Task: estimate the collision-limit rate theory on ωB97M-V//ωB97X-D3(BJ) result for the gas-phase ligand exchange Nb(CH3)3Cl2 + AlH3 → NbH(CH3)3Cl + AlH2Cl (remark: not checked against measurements; no saddle was found, and the real rate may be far lower).
Answer: upper bound on log10 k_HPL at 100 °C (k in cm³/molecule/s) -9.4, upper bound on log10 k_HPL at 200 °C (k in cm³/molecule/s) -9.3, upper bound on log10 k_HPL at 300 °C (k in cm³/molecule/s) -9.3 and upper bound on log10 k_HPL at 400 °C (k in cm³/molecule/s) -9.2

Task: estimate the r2SCAN+rVV10 result for the reaction Al-O + HBr → Al-Br + H-O of one molecule with one Al-O bond in glassy Al₂O₃ (at one 1.88 Å bond picked for a low transition state, with the attacked Al bonded to 5 O, and the leaving O to 3 Al at angles of 94° and 131° to the bond, before the molecule comes) (remark: a learned potential made the glass).
Answer: net atomic charge on the attacked Al (Bader) 2.51 e and Bader charge on the leaving O atom -1.67 e